First-principles data

Calculations on Rb2LiMoF6 (Fm-3m, #225) (with the lattice vectors of Cs2LiMoF6) with GGA-PBEsol yield a net magnetic moment of 0.30 μB/atom.
With HSE06@PBE, we obtain for ordered Cd0.5Zn0.5Te (P-4m2, #115) a calculated band gap of 1.45 eV.
Calculations on Ti2PdCoSi4 (Pm, #6) (under 3 GPa) with optB88-vdW yield a calculated band gap of 0.00 eV.
Calculations on TiSiC2 (P3m1) (P3m1 order with 38% unlike pairs) with MACE-MPA-0 (machine-learned potential) yield a shear modulus (Hill average) of 60.90 GPa, a Young's modulus (Hill average) of 161.9 GPa, a highest zone-centre vibration of the computed cell of 700.2 cm⁻¹, an energy relative to the P63mc order of 13.80 meV/atom, a Poisson's ratio (Hill average) of 0.329 and a longitudinal speed of sound in a polycrystal of 8.264 km/s.
With GGA-PBEsol, we obtain for Al3PBiSb (P3m1, #156) a formation energy of -0.10 eV/atom.
With LAK, we obtain for SiC (P-6m2, #187) (+2% uniaxial deformation along [1-100]) a mean electron effective mass of 0.45 m_e. In experiments on unstrained SiC (phase not stated), the electron mass is 0.6 m_e.
With rSCAN, we obtain for a two-dimensional crystal of PbZrBr6 (in-plane εxx = εyy = +3%) an electron affinity of 4.35 eV.
Calculations on BaPbSn2O6 (Pmm2) (at 16 GPa) with DFT-LDA yield a calculated band gap of 2.37 eV.
Calculations on WZrN2 (Pmma, #51) with GGA-PBE yield a calculated band gap of 0.00 eV.
Calculations on Ga2NAs (R3m) with MACE-MPA-0 (machine-learned potential) yield a volume of 17.3 Å³/atom.
Calculations on SiSe2 (C2) (+2% biaxial strain in the (001) plane) with HSE06@PBE yield a calculated smallest direct gap of 2.396 eV.
Calculations on TaC (F-43m) with DFT-LDA yield a density of states within about 0.2 eV of the Fermi level of 0.365 states/eV per atom and a mean Fermi velocity of 6.889 10⁵ m/s.
With MACE-MPA-0 (machine-learned potential), we obtain for cristobalite-type BPO4 (I-4, #82) an elastic constant C44 of 62.95 GPa, a Poisson's ratio (Hill average) of 0.102, a longitudinal speed of sound in a polycrystal of 7.207 km/s, a transverse speed of sound in a polycrystal of 4.800 km/s and an elastic Debye temperature of 701.0 K.
With GGA-PBEsol, we obtain for La2PtAuAl6 (Cm, #8) (under 4 GPa) a lattice constant a of 11.50 Å, a lattice constant b of 4.278 Å, a lattice constant c of 8.568 Å, a density of 7.064 g/cm³, a mean distance to the nearest neighbour of 2.601 Å and a shortest distance from Au to its first shell of neighbours of 2.463 Å.
Calculations on LiAg2Al (Fm-3m, #225) with PET-OMat-S (machine-learned potential) yield a bulk modulus of 71 GPa.
Calculations on cubic ZrN ((001) in-plane biaxial strain of +3%) with GGA-PBE (remark: without LO-TO splitting) yield a highest zone-center phonon frequency of 498 cm-1.
Calculations on WGeSi (I4mm) (-1.2% uniaxial strain along [110]) with PET-OMat-S (machine-learned potential) yield an energy relative to the unstrained cell of 2.572 meV/atom and a uniaxial stress, positive in tension of -4.795 GPa.
Calculations on B2 TiRu with SevenNet-l3i5 (machine-learned potential) yield a longitudinal speed of sound in a polycrystal of 6.262 km/s, a transverse speed of sound in a polycrystal of 2.829 km/s and an elastic Debye temperature of 388.0 K.
Calculations on LiNbO3-type MnSnO3 ((0001) in-plane biaxial strain of +1%) with rigid-ion Morse (force field) yield an energy relative to the unstrained cell of 2.080 meV/atom and a mean in-plane stress, positive in tension of 2.815 GPa.
With GGA-PBEsol, we obtain for MoNi (R-3m, #166) (with the lattice vectors of MoCu) a net magnetic moment of 0.00 μB/atom.
Calculations on Li2TiWO6 (R3, #146) (under 3 GPa) with PET-OMat-S (machine-learned potential) yield a volume of 10.6 Å³/atom.
With r²SCAN, we obtain for AlGaHfMoO8 (Cm, #8) ((010) in-plane biaxial strain of -1.2%) a calculated smallest direct gap of 2.182 eV.
With AM05, we obtain for MgGaAlSe4 (I-4) a hole mass (harmonic mean over directions) of 0.579 m_e.
Calculations on ordered Cs0.5K0.5Br0.5I0.5 (P4mm, #99) ((100) in-plane biaxial strain of -2%) with LAK yield a calculated band gap of 4.38 eV.